Compound & Space group & Case & measured & Method & Remark & Result \\
\hline
Y8P3Te4Se & R-3m & Zr substituting for Y (next to 3 P and 3 Te), 1 in 16 & - & PET-MAD-S 1.6 (machine-learned potential) & - & substitution energy E_sub 1.0 eV \\
C2SiZr4 & Cmcm & - & - & DFT (r2SCAN) & - & unit cell dimension a 3.443 Å; lattice parameter b 11.25 Å; lattice parameter c 11.71 Å; volumetric mass density 6.110 g/cm³; mean nearest-neighbor separation 2.361 Å; average nearest-neighbor distance around Zr (CN = 2) 2.334 Å \\
AlHf2Si2 & Immm & neutral vacant Al site, pure-element reservoirs, 30-atom supercell & - & hybrid DFT (HSE06) & doubtful: it includes the strain energy of another functional's geometry & energy of formation 0.4 eV \\
Ba6F2NO3 & C2/m & K incorporated on the Ba sublattice (site 2 of 2), 1 out of 18 & - & r²SCAN+SOC & - & mean density of states in a window of roughly ±0.4 eV centred on E_F 0.161 states/eV per atom \\
B19 MoRh(001) slab & Pmma & t_film = 9.6 Å & - & hybrid DFT (HSE06) & doubtful: it includes the strain energy of another functional's geometry & E_surf 2.4 J m-2 \\
AgAuF6 & P312 & neutral Ag self-interstitial, pure-element reservoirs, 24-atom supercell & - & r²SCAN+rVV10 & - & energy of formation -0.7 eV \\
AgCo4Se8(001) slab & F-43m & t_film = 10.0 Å & - & DFT-PBEsol & - & E_vac − E_F 5.2 eV \\
strontium hexafluorotitanate (SrTiF6) & Fm-3m & - & - & hybrid DFT (HSE06) & - & calculated direct gap E_g,dir 7.222 eV \\
CrRbSe2 & P-3m1 & - & - & DFT-PBEsol & - & mean atomic volume 24 Å3/atom \\
CNbV(010) slab & C2/m & t_film = 9.0 Å & - & r²SCAN+D3(BJ)-ATM & - & mean density of states in a window of roughly ±0.2 eV centred on E_F 0.589 states/eV per atom \\
CN2NbTa2 & Cm & Hf incorporated on the Ta sublattice (site 2 of 4), 1 out of 12 & - & r²SCAN+SOC & - & mean density of states in a window of roughly ±0.4 eV centred on E_F 0.413 states/eV per atom \\
hexagonal cobalt(II) sulfide(10-10) slab & - & t_film = 8.6 Å & CoS (P63/mmc): work function = 4.21 eV (powder, UPS) & hybrid DFT (HSE06) & - & E_vac − E_F 5.2 eV \\
AlB2-type hafnium diboride & P6/mmm & Mo incorporated on the Hf sublattice, 1 out of 8 & - & SevenNet-l3i5 (machine-learned potential) & - & substitution energy E_sub 1.8 eV \\
AlAu3Mn2 & P4mm & neutral vacant Au site (next to 5 Au and 5 Mn), supercell of 24 atoms & - & WC & - & mean density of states in a window of roughly ±0.4 eV centred on E_F 0.486 states/eV per atom; spin polarization near the Fermi level -33.26 %; net spin magnetic moment per cell 33.31 Bohr magnetons; maximum spin magnetic moment on a single atom 4.205 Bohr magnetons \\
TiCr2Mn & F-43m & neutral Ti vacancy, 32-atom cell & - & DFT-PBEsol & doubtful & net spin magnetic moment per cell 1.61 Bohr magnetons \\
Ga3In2P5 & C2 & neutral vacant P site (site 1 of 3), supercell of 30 atoms & Ga0.6In0.4P (alloy, F-43m): band gap = 1.85 eV (approximate, 30-35 nm film made by In ion implantation into GaP(111) and annealing) & r²SCAN+rVV10 & - & calculated largest E_g near the Fermi energy 1.015 eV; calculated energy separation between the highest filled and lowest empty states 0.000 eV \\